r2SCAN meta-GGA gives an O vacancy near the GeO2-on-Ge(001) interface after H addition to the defect (in the amorphous GeO2, 0.4 Å away from interface 1) (remark: one site in one model; shallow levels aren't counted; the passivant doesn't stay bonded at the defect) a stable charge with the Fermi level at the VBM of Ge of 1 e and a stable charge with the Fermi level at the CBM of Ge of -1 e.
TASK predicts that an undercoordinated Ge site (one dangling bond, three bonds to Ge) occupied by B instead of Ge near the interface between a film of HfO2 and its Ge(001) substrate (0.6 Å deep in Ge, interface 2, bottom Ge(001)/HfO2 interface) (remark: one site in one model; shallow levels aren't counted) has a stable charge with the Fermi level at the VBM of Ge of 0.00 e and a stable charge with the Fermi level at the CBM of Ge of -1 e.